Task: estimate the r²SCAN result for a neutral Si vacancy defect (v_Si) in ordered Sn0.5Si0.5O2 (I4_1/amd, No. 141) (36-atom simulation cell).
Answer: calculated E_gap (HOMO-LUMO) 1.146 eV

Task: estimate the PBE+D3(BJ) result for a neutral F interstitial in Cu2ZnO4 (Fddd) (28-atom cell).
Answer: net μ_spin per cell 1 μB and maximum spin magnetic moment on a single atom 0.343 μB